{"formula": "YIn3 on a 3C-SiC(110) substrate", "xc": "r2SCAN with HSE06 band edges", "remark": "this method failed its lab check", "Schottky barrier to the conduction band [eV]": 0.76, "Schottky barrier to the valence band [eV]": 1.46}
{"formula": "V3Sn on O-terminated diamond(110)", "xc": "r2SCAN with HSE06 band edges", "remark": "this method failed its lab check", "Schottky barrier to the conduction band [eV]": 3.22, "Schottky barrier to the valence band [eV]": 2.08}
{"formula": "film of SrTl(100) on Cu2CdGeTe4(001)", "xc": "r2SCAN+rVV10 with HSE06 band edges", "remark": "this method failed a lab check: a barrier's change between two metals on one substrate", "Schottky barrier to the conduction band [eV]": 0.14, "Schottky barrier to the valence band [eV]": 0.38}
{"formula": "P-3m1 PtTe2(0001) on P63mc AlN(0001)A", "xc": "r2SCAN+rVV10 with HSE06 band edges", "remark": "this method failed a lab check: a barrier's change between two metals on one substrate", "Schottky barrier to the conduction band [eV]": 2.15, "Schottky barrier to the valence band [eV]": 3.50}
{"formula": "film of FePt(101) on Si2N2O(110)", "xc": "r2SCAN+rVV10 with HSE06 band edges", "remark": "this method failed a lab check: a barrier's change between two metals on one substrate", "Schottky barrier to the conduction band [eV]": 4.06, "Schottky barrier to the valence band [eV]": 2.59}
{"formula": "Cu(111) on TiO2(001) (brookite structure)", "xc": "r2SCAN+rVV10 with HSE06 band edges", "Schottky barrier to the conduction band [eV]": 0.61}
{"formula": "R-3m PtCoO2(01-12) on Pbam PbZrO3(001)", "xc": "r2SCAN+rVV10 with HSE06 band edges", "remark": "this method failed a lab check: a barrier's change between two metals on one substrate", "Schottky barrier to the conduction band [eV]": 1.62, "Schottky barrier to the valence band [eV]": 1.91}
{"formula": "Cmcm CaAg(001) on P6322 CaTa4O11(11-20)", "xc": "r2SCAN+rVV10 with HSE06 band edges", "remark": "this method failed a lab check: a barrier's change between two metals on one substrate", "Schottky barrier to the conduction band [eV]": 0.69, "Schottky barrier to the valence band [eV]": 4.26}
{"formula": "WC on a 4H-SiC(000-1) substrate", "xc": "r2SCAN with HSE06 band edges", "remark": "this method failed its lab check", "Schottky barrier to the conduction band [eV]": 0.90, "Schottky barrier to the valence band [eV]": 2.24, "lab value": "WC on SiC: Schottky barrier for holes = 1.81 eV (p-type, CVD WC); WC on SiC (4H): Schottky barrier for electrons = 1.12 eV (as-deposited contact, average, forward I-V)"}
{"formula": "film of ZrSi2(010) on Rb2PbCl6(100)", "xc": "r2SCAN+rVV10 with HSE06 band edges", "remark": "this method failed a lab check: a barrier's change between two metals on one substrate", "Schottky barrier to the conduction band [eV]": 0.38, "Schottky barrier to the valence band [eV]": 1.89}
{"formula": "Al(111) on ZrO2(001) (tetragonal zirconia structure)", "xc": "r2SCAN+rVV10 with HSE06 band edges", "Schottky barrier to the conduction band [eV]": 0.92, "lab value": "Al on ZrO2: Schottky barrier for electrons = 2.7 eV (ALD film on (100) Si, internal photoemission)"}
{"formula": "RuGa on a Si(111) substrate", "xc": "r2SCAN with HSE06 band edges", "remark": "this method failed its lab check", "Schottky barrier to the conduction band [eV]": 0.62, "Schottky barrier to the valence band [eV]": 0.50}
{"formula": "Sr on an AlGaN2(0001) substrate", "xc": "r2SCAN with HSE06 band edges", "remark": "this method failed its lab check", "Schottky barrier to the conduction band [eV]": 0.70, "Schottky barrier to the valence band [eV]": 3.48}
{"formula": "Ga in place of Si at the interface of Ti3SiC2(0001) on 4H-SiC(0001)", "case": "3.05×10¹⁴ per cm²", "xc": "DFT (r2SCAN)", "remark": "the cell has a built-in field; a lone dopant may differ; an idealized interface; this method failed its lab check on Si and Ge", "Φ_Bn [eV]": 1.33, "Schottky barrier height for holes [eV]": 1.27}
{"formula": "ZrSi on a Si(111) substrate, with segregated Al", "xc": "r2SCAN with HSE06 band edges", "remark": "this method failed its lab check", "Schottky barrier to the conduction band [eV]": 0.70, "Schottky barrier to the valence band [eV]": 0.42}
{"formula": "Cmcm CaTi2O4(001) on R-3m CuInO2(01-12)", "xc": "r2SCAN+rVV10 with HSE06 band edges", "remark": "this method failed a lab check: a barrier's change between two metals on one substrate", "Schottky barrier to the conduction band [eV]": 0.23, "Schottky barrier to the valence band [eV]": 1.46}
{"formula": "Fddd TiSi2(111) on Cmce Ba5Sb4(001)", "xc": "r2SCAN+rVV10 with HSE06 band edges", "remark": "this method failed a lab check: a barrier's change between two metals on one substrate", "Schottky barrier to the conduction band [eV]": 0.44, "Schottky barrier to the valence band [eV]": 0.28}
{"formula": "WC on a Ge(110) substrate", "xc": "r2SCAN with HSE06 band edges", "remark": "this method failed its lab check", "Schottky barrier to the conduction band [eV]": 0.46, "Schottky barrier to the valence band [eV]": 0.20}
{"formula": "film of Ta2C(0001) on InSb(111)A", "xc": "r2SCAN+rVV10 with HSE06 band edges", "remark": "this method failed a lab check: a barrier's change between two metals on one substrate", "Schottky barrier to the conduction band [eV]": 0.22, "Schottky barrier to the valence band [eV]": -0.13}
{"formula": "TiSi2 on AlP(110)", "xc": "r2SCAN with HSE06 band edges", "remark": "this method failed a lab check: a barrier's change between two contacts on one III–V crystal; this method failed a lab check: a barrier's change between two nitrides or other such compounds on Si or Ge", "Schottky barrier to the conduction band [eV]": 0.59, "Schottky barrier to the valence band [eV]": 1.67}
{"formula": "film of Nb2AlC(0001) on SnO(001)", "xc": "r2SCAN+rVV10 with HSE06 band edges", "remark": "this method failed a lab check: a barrier's change between two metals on one substrate", "Schottky barrier to the conduction band [eV]": -0.01, "Schottky barrier to the valence band [eV]": 0.25}
{"formula": "film of PtIn2(111) on BaF2(111)", "xc": "r2SCAN+rVV10 with HSE06 band edges", "remark": "this method failed a lab check: a barrier's change between two metals on one substrate", "Schottky barrier to the conduction band [eV]": 2.53, "Schottky barrier to the valence band [eV]": 6.31}
{"formula": "ZrGa2 on an AlGaAs2(001) substrate", "xc": "r2SCAN with HSE06 band edges", "remark": "this method failed its lab check", "Schottky barrier to the conduction band [eV]": 0.96, "Schottky barrier to the valence band [eV]": 0.78}
{"formula": "film of MgAg(110) on SiGe(110)", "xc": "r2SCAN+rVV10 with HSE06 band edges", "remark": "this method failed a lab check: a barrier's change between two metals on one substrate", "Schottky barrier to the conduction band [eV]": 0.73, "Schottky barrier to the valence band [eV]": 0.28}
{"formula": "CoSn2 on an AlGaN2(000-1) substrate", "xc": "r2SCAN with HSE06 band edges", "remark": "this method failed its lab check", "Schottky barrier to the conduction band [eV]": 2.54, "Schottky barrier to the valence band [eV]": 1.65}
{"formula": "a-Si0.8Hf0.2O2/SiGe heterojunction", "xc": "r2SCAN with hybrid band edges", "remark": "a learned potential made the glass; this method failed its lab check", "conduction band offset (barrier for electrons) [eV]": 3.393, "valence band offset (barrier for holes) [eV]": 4.682}
{"formula": "film of PtSe2(0001) on Cu2ZnGeS4(110)", "xc": "r2SCAN+rVV10 with HSE06 band edges", "remark": "this method failed a lab check: a barrier's change between two metals on one substrate", "Schottky barrier to the conduction band [eV]": 0.75, "Schottky barrier to the valence band [eV]": 0.91}
{"formula": "film of Ta2AlC(0001) on SrHBr(001)", "xc": "r2SCAN+rVV10 with HSE06 band edges", "remark": "this method failed a lab check: a barrier's change between two metals on one substrate", "Schottky barrier to the conduction band [eV]": 1.29, "Schottky barrier to the valence band [eV]": 3.48}
{"formula": "TiSi(001) contact on Si(111)", "xc": "DFT (r2SCAN)", "remark": "an idealized interface; this method failed its lab check", "Φ_Bn [eV]": 0.24, "Schottky barrier height for holes [eV]": 0.53}
{"formula": "PbF2(111) (fluorite type)–Pb(111) interface", "xc": "r2SCAN+rVV10 with HSE06 band edges", "Schottky barrier to the conduction band [eV]": 1.90}
{"formula": "P63/mmc AuSn(10-10) on R3m MoS2(0001)", "xc": "r2SCAN+rVV10 with HSE06 band edges", "remark": "this method failed a lab check: a barrier's change between two metals on one substrate", "Schottky barrier to the conduction band [eV]": 0.42, "Schottky barrier to the valence band [eV]": 0.99}
{"formula": "film of Ta2N(10-10) on MgNb2O6(110)", "xc": "r2SCAN+rVV10 with HSE06 band edges", "remark": "this method failed a lab check: a barrier's change between two metals on one substrate", "Schottky barrier to the conduction band [eV]": 0.62, "Schottky barrier to the valence band [eV]": 4.56}